Computed values

According to DFT-HSE06, the (100) surface of MnFe7 (I4/mmm) (5.9 Å film) has a net magnetic moment of 2.99 μB per atom.
According to SCAN+rVV10, the (010) face of chromium disilicide (CrSi2) (Fddd) (thickness t = 9.5 Å) (remark: doubtful) has a net magnetic moment of 0.27 μB per atom.
At the DFT-r2SCAN level, the (100) Co5Cu2 surface (Immm) (thickness t = 6.2 Å) shows a net magnetic moment of 1.34 μB per atom.
According to DFT-r2SCAN, the (11-20) surface of CoAl (P3m1) (4.0 Å film) has a net magnetic moment of 0.89 μB per atom.
According to DFT-r2SCAN, the (11-20) surface of RuNi (P3m1) (5.2 Å film) has a net magnetic moment of 0.68 μB per atom.
According to DFT-r2SCAN, Cs2FeH4 (I4/mmm) has a net magnetic moment of 0.29 μB per atom.
At the DFT-PBEsol level, the (110) Cs2KCrBr6 surface (Fm-3m) (thickness t = 15.7 Å) shows a net magnetic moment of 0.30 μB per atom.
At the DFT (LDA) level, MnTe4 (P4/mcc) (remark: not the ground state) shows a net magnetic moment of 0.60 μB per atom.
According to DFT-r2SCAN, the (11-20) surface of RbCoBiCl6 (P312) (13.4 Å film) has a net magnetic moment of 0.33 μB per atom.
At the DFT-r2SCAN level, La2FePdO6 (R-3) (remark: not the ground state) shows a net magnetic moment of 0.40 μB per atom.
At the WC level, the (100) surface of VGa3 (I4/mmm) (3.7 Å film) shows a net magnetic moment of 0.61 μB per atom.
At the DFT-PBEsol level, the (110) Fe3Co2Ni3 surface (P4mm) (thickness t = 3.4 Å) shows a net magnetic moment of 1.81 μB per atom.